r2SCAN run on TiPt5As (P4/mmm) finished: states at the Fermi level per eV per atom of its element (Ti 3d) = 1.31, states at the Fermi level per eV per atom of its element (Pt 5d) = 0.41, states at the Fermi level per eV per atom of its element (As 4s) = 0.15, states at the Fermi level per eV per atom of its element (As 4p) = 0.30
r2SCAN run on Zr2GaP (P21/m) finished: states at the Fermi level per eV per atom of its element (Zr 4d) = 0.45, states at the Fermi level per eV per atom of its element (Ga 4s) = 0.013, states at the Fermi level per eV per atom of its element (Ga 4p) = 0.11, states at the Fermi level per eV per atom of its element (P 3p) = 0.063
r2SCAN run on PtGa5 (P21/m) finished: states at the Fermi level per eV per atom of its element (Pt 5d) = 0.13, states at the Fermi level per eV per atom of its element (Ga 4s) = 0.052, states at the Fermi level per eV per atom of its element (Ga 4p) = 0.22
r2SCAN run on HfRh2Pt8 (C2/m) finished: states at the Fermi level per eV per atom of its element (Hf 5d) = 0.20, states at the Fermi level per eV per atom of its element (Rh 4d) = 1.71, states at the Fermi level per eV per atom of its element (Pt 5d) = 0.89
r2SCAN run on MgVIr2 (P4/mmm) finished: states at the Fermi level per eV per atom of its element (V 3d) = 1.07, states at the Fermi level per eV per atom of its element (Ir 5d) = 0.44
r2SCAN run on PtAgB (R-3m) finished: states at the Fermi level per eV per atom of its element (Pt 5d) = 0.058, states at the Fermi level per eV per atom of its element (Ag 4d) = 0.014, states at the Fermi level per eV per atom of its element (B 2p) = 0.044
r2SCAN run on MnRh2Te2Se2 (C2/m) finished: states at the Fermi level per eV per atom of its element (Mn 3d) = 0.033, states at the Fermi level per eV per atom of its element (Rh 4d) = 0.067, states at the Fermi level per eV per atom of its element (Te 5s) = 0.004, states at the Fermi level per eV per atom of its element (Te 5p) = 0.055, states at the Fermi level per eV per atom of its element (Se 4p) = 0.086
r2SCAN run on Y2Ni3RhSi4 (P-4m2) finished: states at the Fermi level per eV per atom of its element (Y 4d) = 0.59, states at the Fermi level per eV per atom of its element (Ni 3d) = 0.40, states at the Fermi level per eV per atom of its element (Rh 4d) = 0.58, states at the Fermi level per eV per atom of its element (Si 3p) = 0.29
r2SCAN run on CaZr2N3 (Immm) finished: states at the Fermi level per eV per atom of its element (Ca 3d) = 0.67, states at the Fermi level per eV per atom of its element (Zr 4d) = 0.87, states at the Fermi level per eV per atom of its element (N 2p) = 0.066
r2SCAN run on MnCu4Au (F-43m) finished: states at the Fermi level per eV per atom of its element (Mn 3d) = 0.36, states at the Fermi level per eV per atom of its element (Cu 3d) = 0.11, states at the Fermi level per eV per atom of its element (Au 5d) = 0.075
r2SCAN run on CaAu2Sn3 (C2/m) finished: states at the Fermi level per eV per atom of its element (Ca 3d) = 0.29, states at the Fermi level per eV per atom of its element (Au 5d) = 0.080, states at the Fermi level per eV per atom of its element (Sn 5s) = 0.069, states at the Fermi level per eV per atom of its element (Sn 5p) = 0.43
r2SCAN run on LaPd12Bi3 (P4/mmm) finished: states at the Fermi level per eV per atom of its element (La 5d) = 0.20, states at the Fermi level per eV per atom of its element (La 4f) = 0.028, states at the Fermi level per eV per atom of its element (Pd 4d) = 0.32, states at the Fermi level per eV per atom of its element (Bi 6s) = 0.038, states at the Fermi level per eV per atom of its element (Bi 6p) = 0.70